First-principles data

Q: What does DFT-r2SCAN give for MgFeRu$_{2}$C (P4/mmm, #123)?
A: The calculated band gap is 0.00 eV.

Task: estimate the DFT-r2SCAN result for Th$_{3}$NH$_{5}$ (C2/c, #15).
Answer: calculated band gap 0.00 eV

Q: What does DFT-HSE06 give for Cs(O2)4 (C2/m)?
A: The calculated band gap is 0.08 eV.

Task: estimate the DFT-r2SCAN result for Mg$_{2}$CrTiN$_{4}$ (P2/m, #10).
Answer: calculated band gap 0.00 eV

Q: What does DFT-HSE06 give for KZnInP$_{2}$ (C2/m, #12)?
A: The calculated band gap is 1.63 eV.

Q: What does DFT-HSE06 give for RbTiO(AsO$_{4}$) (Pna2$_{1}$, #33)?
A: The calculated band gap is 4.84 eV.

Q: What does DFT-HSE06 give for BaInMoF$_{6}$ (P$\bar{3}$, #147)?
A: The calculated band gap is 2.76 eV.

Q: What does DFT-r2SCAN give for LuTi$_{2}$Ga$_{4}$ (I4/mmm, #139)?
A: The calculated band gap is 0.00 eV.

Q: What does r²SCAN+rVV10 give for Pa$_{2}$NiBi$_{4}$ (P$\bar{4}$m2, #115)?
A: The calculated band gap is 0.00 eV.

Q: What does DFT-HSE06 give for pyrochlore Y$_{2}$V$_{2}$O$_{7}$?
A: The calculated band gap is 2.03 eV.

Task: estimate the DFT-r2SCAN result for Pt$_{2}$Cu$_{3}$Zn$_{3}$ (Pmmm, #47).
Answer: calculated band gap 0.00 eV

Task: estimate the DFT-HSE06 result for BaTa$_{6}$O$_{16}$ (Amm2, #38).
Answer: calculated band gap 3.73 eV

Task: estimate the DFT-HSE06 result for Ca$_{2}$GdBiO$_{6}$ (R3, #146).
Answer: calculated band gap 3.59 eV

Q: What does DFT-HSE06 give for Sr$_{4}$PdIr$_{2}$O$_{9}$ (P1, #1)?
A: The calculated band gap is 1.63 eV.

Task: estimate the DFT-HSE06 result for NiAuS$_{2}$ (P6$_{3}$/mmc, #194).
Answer: calculated band gap 0.00 eV

Q: What does DFT-HSE06 give for CaF2 (P42/mnm)?
A: The calculated band gap is 8.98 eV.
Measurements on CaF2 (fluorite, Fm-3m) find a band gap of 12.2 eV (low temperature).

Task: estimate the r²SCAN+U result for CuNiFeF$_{6}$ (P4$_{2}$nm, #102).
Answer: calculated band gap 0.29 eV

Task: estimate the DFT-r2SCAN result for Y$_{2}$WCoSi$_{2}$C (Cm, #8).
Answer: calculated band gap 0.00 eV

Task: estimate the DFT-HSE06 result for FrPN$_{2}$ (C2/c, #15).
Answer: calculated band gap 4.08 eV

Q: What does DFT-HSE06 give for NaTl$_{3}$Cl$_{6}$ (P2$_{1}$/c, #14)?
A: The calculated band gap is 2.74 eV.

Task: estimate the DFT-HSE06 result for ZnGe$_{2}$F$_{6}$ (C2/c, #15).
Answer: calculated band gap 5.50 eV

Task: estimate the DFT-HSE06 result for Cs$_{2}$Zn$_{2}$F$_{7}$ (Cmmm, #65).
Answer: calculated band gap 0.00 eV

Q: What does DFT-HSE06 give for MgHfN$_{2}$ (I4$_{1}$/amd, #141)?
A: The calculated band gap is 1.78 eV.

Task: estimate the r²SCAN+rVV10 result for K$_{5}$AuO$_{2}$ (Cmcm, #63).
Answer: calculated band gap 1.01 eV

Q: What does DFT-HSE06 give for Mn$_{3}$Fe$_{2}$Sb(PO$_{4}$)$_{6}$ (P1, #1)?
A: The calculated band gap is 1.67 eV.

Task: estimate the DFT-HSE06 result for Tl$_{3}$CrF$_{6}$ (P2$_{1}$/c, #14).
Answer: calculated band gap 4.44 eV

Q: What does r²SCAN+rVV10 give for Rb2BeMnS4 (Fddd)?
A: The calculated band gap is 0.72 eV.

Task: estimate the DFT-HSE06 result for Li$_{6}$Co$_{2}$O$_{7}$ (P$\bar{1}$, #2).
Answer: calculated band gap 2.37 eV

Task: estimate the DFT-HSE06 result for CsIn$_{2}$Br$_{3}$ (Pmc2$_{1}$, #26).
Answer: calculated band gap 1.94 eV

Q: What does DFT-HSE06 give for Cd$_{3}$(SeO$_{3}$)$_{2}$Cl$_{2}$ (C2/m, #12)?
A: The calculated band gap is 4.42 eV.

Task: estimate the DFT-HSE06 result for α-LiUO$_{2}$(AsO$_{4}$).
Answer: calculated band gap 4.55 eV

Task: estimate the DFT-HSE06 result for Na$_{2}$CuHgBr$_{6}$ (P1, #1).
Answer: calculated band gap 1.99 eV